Ba$_{3}$AgSn [P2$_{1}$/m, no. 11]
functional: r2SCAN
EFG V$_{zz}$ (Ag): -12.6 ×10²¹ V/m²
η$_{Q}$(Ag): 0.55
EFG V$_{zz}$ (Sn): -5.86 ×10²¹ V/m²
η$_{Q}$(Sn): 0.47

HfTi$_{2}$Ga$_{4}$ [I4/mmm, no. 139]
functional: r2SCAN
EFG V$_{zz}$ (Hf): 21.7 ×10²¹ V/m²
η$_{Q}$(Hf): 0.00
absolute value of eQV_zz/h at the hafnium nucleus: 1771 MHz
highest ν$_{NQR}$(Hf): 380 MHz
EFG V$_{zz}$ (Ti): -3.95 ×10²¹ V/m²
η$_{Q}$(Ti): 0.00

Y$_{3}$ZrIr$_{8}$ [R3m, no. 160]
functional: r2SCAN
EFG V$_{zz}$ (Zr): -0.30 ×10²¹ V/m²
η$_{Q}$(Zr): 0.00
absolute value of eQV_zz/h at the zirconium nucleus: 1.28 MHz
highest ν$_{NQR}$(Zr): 0.383 MHz

Sr$_{6}$Sn$_{2}$Si [P$\bar{6}$2m, no. 189]
functional: r2SCAN
EFG V$_{zz}$ (Sn): 3.79 ×10²¹ V/m²
η$_{Q}$(Sn): 0.00
EFG V$_{zz}$ (Si): -2.65 ×10²¹ V/m²
η$_{Q}$(Si): 0.00

SrRhGa$_{2}$ [R$\bar{3}$m, no. 166]
functional: r2SCAN
EFG V$_{zz}$ (Ga): 11.3 ×10²¹ V/m²
η$_{Q}$(Ga): 0.00
absolute value of eQV_zz/h at the gallium nucleus: 46.6 MHz
highest ν$_{NQR}$(Ga): 23.3 MHz

MgNiP [P4/nmm, no. 129]
functional: r2SCAN
EFG V$_{zz}$ (Mg): -1.17 ×10²¹ V/m²
η$_{Q}$(Mg): 0.00
absolute value of eQV_zz/h at the magnesium nucleus: 5.64 MHz
highest ν$_{NQR}$(Mg): 1.69 MHz
EFG V$_{zz}$ (Ni): 1.91 ×10²¹ V/m²
η$_{Q}$(Ni): 0.00

K2 Li2 S4 U1 [C2/m, no. 12]
functional: r2SCAN
EFG V$_{zz}$ (K): -0.66 ×10²¹ V/m²
η$_{Q}$(K): 0.28
absolute value of eQV_zz/h at the potassium nucleus: 0.956 MHz
highest ν$_{NQR}$(K): 0.485 MHz
EFG V$_{zz}$ (Li): -0.037 ×10²¹ V/m²
η$_{Q}$(Li): 0.42

Tl$_{2}$BiFeO$_{6}$ [C2/c, no. 15]
functional: r2SCAN+U
EFG V$_{zz}$ (Tl): 20.8 ×10²¹ V/m²
η$_{Q}$(Tl): 0.71
EFG V$_{zz}$ (Bi): -36.7 ×10²¹ V/m²
η$_{Q}$(Bi): 0.52
absolute value of eQV_zz/h at the bismuth nucleus: 375 MHz
highest ν$_{NQR}$(Bi): 61.1 MHz

KNaRhF$_{6}$ [P312, no. 149]
functional: r2SCAN
EFG V$_{zz}$ (K): -1.04 ×10²¹ V/m²
η$_{Q}$(K): 0.00
absolute value of eQV_zz/h at the potassium nucleus: 1.52 MHz
highest ν$_{NQR}$(K): 0.761 MHz
EFG V$_{zz}$ (Na): 0.71 ×10²¹ V/m²
η$_{Q}$(Na): 0.00

Sc$_{14}$HfTi [Amm2, no. 38]
functional: r2SCAN
EFG V$_{zz}$ (Hf): 11.0 ×10²¹ V/m²
η$_{Q}$(Hf): 0.61
absolute value of eQV_zz/h at the hafnium nucleus: 899 MHz
highest ν$_{NQR}$(Hf): 185 MHz
EFG V$_{zz}$ (Ti): 1.88 ×10²¹ V/m²
η$_{Q}$(Ti): 0.81

Rb$_{2}$Mg(TeO$_{3}$)$_{2}$ [R$\bar{3}$m, no. 166]
functional: r2SCAN
EFG V$_{zz}$ (Rb): -5.99 ×10²¹ V/m²
η$_{Q}$(Rb): 0.00
absolute value of eQV_zz/h at the rubidium nucleus: 19.3 MHz
highest ν$_{NQR}$(Rb): 9.66 MHz
EFG V$_{zz}$ (Mg): -0.24 ×10²¹ V/m²
η$_{Q}$(Mg): 0.00

RbCrOsO$_{6}$ [P312, no. 149]
functional: r2SCAN
EFG V$_{zz}$ (Rb): -5.03 ×10²¹ V/m²
η$_{Q}$(Rb): 0.04
absolute value of eQV_zz/h at the rubidium nucleus: 16.2 MHz
highest ν$_{NQR}$(Rb): 8.11 MHz
EFG V$_{zz}$ (Cr): 0.44 ×10²¹ V/m²
η$_{Q}$(Cr): 0.62

C$_{10}$H$_{10}$FeN$_{12}$O$_{2}$ [P2$_{1}$/c, no. 14]
functional: r2SCAN+rVV10
EFG V$_{zz}$ (Fe): 6.90 ×10²¹ V/m²
η$_{Q}$(Fe): 0.56
EFG V$_{zz}$ (O): -12.6 ×10²¹ V/m²
η$_{Q}$(O): 0.59
absolute value of eQV_zz/h at the oxygen nucleus: 7.83 MHz
highest ν$_{NQR}$(O): 2.22 MHz

MoCr3B4 [Imm2]
functional: r2SCAN
EFG V$_{zz}$ (Mo): -1.55 ×10²¹ V/m²
η$_{Q}$(Mo): 0.03
absolute value of eQV_zz/h at the molybdenum nucleus: 0.822 MHz
highest ν$_{NQR}$(Mo): 0.247 MHz

La$_{2}$MgNi$_{4}$As$_{3}$ [P$\bar{4}$m2, no. 115]
functional: r2SCAN
EFG V$_{zz}$ (La): 6.60 ×10²¹ V/m²
η$_{Q}$(La): 0.74
absolute value of eQV_zz/h at the lanthanum nucleus: 32.9 MHz
highest ν$_{NQR}$(La): 6.64 MHz
EFG V$_{zz}$ (Mg): -0.48 ×10²¹ V/m²
η$_{Q}$(Mg): 0.00

ScZrGa$_{2}$ [Amm2, no. 38]
functional: r2SCAN
EFG V$_{zz}$ (Sc): -0.95 ×10²¹ V/m²
η$_{Q}$(Sc): 0.86
absolute value of eQV_zz/h at the scandium nucleus: 5.04 MHz
highest ν$_{NQR}$(Sc): 0.995 MHz
EFG V$_{zz}$ (Zr): 1.65 ×10²¹ V/m²
η$_{Q}$(Zr): 0.26

C$_{16}$H$_{4}$AgCl$_{4}$N$_{8}$ [I4$_{1}$/a, no. 88]
functional: r2SCAN+rVV10
EFG V$_{zz}$ (Ag): 5.27 ×10²¹ V/m²
η$_{Q}$(Ag): 0.00
EFG V$_{zz}$ (H): 2.70 ×10²¹ V/m²
η$_{Q}$(H): 0.09
absolute value of eQV_zz/h at the hydrogen nucleus: 0.187 MHz
highest ν$_{NQR}$(H): 0.144 MHz

SrCu [Pnma, no. 62]
functional: r2SCAN
EFG V$_{zz}$ (Sr): -4.81 ×10²¹ V/m²
η$_{Q}$(Sr): 0.71
absolute value of eQV_zz/h at the strontium nucleus: 35.5 MHz
highest ν$_{NQR}$(Sr): 5.67 MHz
EFG V$_{zz}$ (Cu): 3.40 ×10²¹ V/m²
η$_{Q}$(Cu): 0.93

ThVB$_{4}$ [Cmmm, no. 65]
functional: r2SCAN
EFG V$_{zz}$ (Th): 11.1 ×10²¹ V/m²
η$_{Q}$(Th): 0.50
absolute value of eQV_zz/h at the thorium nucleus: 834 MHz
highest ν$_{NQR}$(Th): 239 MHz
EFG V$_{zz}$ (V): -1.56 ×10²¹ V/m²
η$_{Q}$(V): 0.10

Cu$_{13}$SnVAs$_{2}$S$_{16}$ [Cc, no. 9]
functional: r2SCAN
EFG V$_{zz}$ (Sn): 0.82 ×10²¹ V/m²
η$_{Q}$(Sn): 0.64
EFG V$_{zz}$ (V): 0.20 ×10²¹ V/m²
η$_{Q}$(V): 0.28
absolute value of eQV_zz/h at the vanadium nucleus: 0.253 MHz
highest ν$_{NQR}$(V): 0.054 MHz

Fr$_{2}$TlCrF$_{6}$ [Fm$\bar{3}$m, no. 225]
functional: r2SCAN+U
EFG V$_{zz}$ (Fr): 0.00 ×10²¹ V/m²
EFG V$_{zz}$ (Tl): 0.00 ×10²¹ V/m²
EFG V$_{zz}$ (Cr): 0.00 ×10²¹ V/m²
EFG V$_{zz}$ (F): 8.22 ×10²¹ V/m²
η$_{Q}$(F): 0.00

CH$_{3}$N$_{2}$ORb [Pbca, no. 61]
functional: r2SCAN+rVV10
EFG V$_{zz}$ (O): 12.4 ×10²¹ V/m²
η$_{Q}$(O): 0.90
absolute value of eQV_zz/h at the oxygen nucleus: 7.65 MHz
highest ν$_{NQR}$(O): 2.06 MHz

Zr$_{2}$TaGe$_{2}$ [P4/mbm, no. 127]
functional: r2SCAN
EFG V$_{zz}$ (Zr): -4.18 ×10²¹ V/m²
η$_{Q}$(Zr): 0.61
absolute value of eQV_zz/h at the zirconium nucleus: 17.8 MHz
highest ν$_{NQR}$(Zr): 5.02 MHz
EFG V$_{zz}$ (Ta): 0.57 ×10²¹ V/m²
η$_{Q}$(Ta): 0.00

Mg$_{8}$Ga$_{3}$Sn$_{2}$ [Cmmm, no. 65]
functional: r2SCAN
EFG V$_{zz}$ (Sn): 8.58 ×10²¹ V/m²
η$_{Q}$(Sn): 0.13